DFT results

When Sc3SbBi2 (P-3m1, No. 164) is calculated with LDA, the density of states within about 0.2 eV of the Fermi level is 0.199 states/eV per atom, the shear modulus (Hill average) is 35.98 GPa, the Young's modulus (Hill average) is 92.60 GPa, the elastic constant C11 is 118.3 GPa, the elastic constant C12 is 41.54 GPa and the elastic constant C13 is 57.87 GPa.
When KIrSe2 (P-3m1, No. 164) is calculated with PBEsol, the elastic constant C13 is 34.58 GPa, the elastic constant C33 is 85.44 GPa, the elastic constant C44 is 27.96 GPa, the Poisson's ratio (Hill average) is 0.270, the longitudinal speed of sound in a polycrystal is 3.920 km/s and the transverse speed of sound in a polycrystal is 2.201 km/s.
When ZrCu3S4 (I-42m, No. 121) is calculated with HSE06, the volume is 19.7 Å³ per atom.
We ran SevenNet-0 (machine-learned potential) on LiYPdSn (F-43m) and found that its energy of formation is -0.81 eV per atom.